Calculated properties

Calculations on an Al atom occupying a Si lattice site (AlSi) in α-quartz SiO$_{2}$ (charge +1, spin 1, about C2 symmetry, nucleus: Si with 4 O at 1.60 to 1.61 Å, 3.73 Å from the atom with the most spin, mean of 2 alike) with DFT-HSE06 (remark: HSE06, which gave the structure, may spread the hole too far; the isotropic part lacks core polarization) yield an A$_{iso}$(²⁹Si) of 1.94 MHz and an anisotropic HF interaction constant b for ²⁹Si (defined by A∥ = a + 2b) of -0.27 MHz. Calculations on a F–Pt defect pair (F$_\text{i}$–Pt$_\text{Si}$) in Si (charge 0, spin 1/2, about Cs symmetry, nucleus: Si with 4 Si at 2.35 to 2.37 Å, 3.81 Å from the atom with the most spin, mean of 2 alike) with DFT-HSE06 (remark: sensitive to the k-mesh; the isotropic part lacks core polarization) yield an A$_{iso}$(²⁹Si) of -27.2 MHz and an anisotropic HF interaction constant b for ²⁹Si (defined by A∥ = a + 2b) of -3.71 MHz. Calculations on an O–Al defect pair (O$_\text{i}$–Al$_\text{Si}$) in β-Si$_{3}$N$_{4}$ (charge 0, spin 1/2, about C1 symmetry, nucleus: Si with 4 N at 1.70 to 1.78 Å, 2.43 Å from the atom with the most spin) with PBEsol on HSE06 geometries (remark: the isotropic part lacks core polarization) yield an A$_{iso}$(²⁹Si) of 1.99 MHz and an anisotropic HF interaction constant b for ²⁹Si (defined by A∥ = a + 2b) of -0.47 MHz. With r2SCAN on HSE06 geometries, we obtain for a vacancy–O defect pair (VSi–OC) in 3C-SiC (3C polytype, charge 0, spin 1, about C3v symmetry, nucleus: Si with 4 C at 1.88 to 1.89 Å, 4.66 Å from the atom with the most spin, mean of 6 alike) (remark: the isotropic part lacks core polarization) an A$_{iso}$(²⁹Si) of -1.94 MHz and an anisotropic HF interaction constant b for ²⁹Si (defined by A∥ = a + 2b) of -0.47 MHz. With DD-PBE0 on HSE06 geometries, we obtain for interstitial Fe in zinc-blende SiGe (F-43m) (an ordered alloy, charge 0, spin 1, about Td symmetry, nucleus: Si with 4 Ge at 2.39 to 2.40 Å, 4.61 Å from the atom with the most spin, mean of 12 alike) (remark: the isotropic part lacks core polarization) an A$_{iso}$(²⁹Si) of -3.46 MHz and an anisotropic HF interaction constant b for ²⁹Si (defined by A∥ = a + 2b) of -0.50 MHz.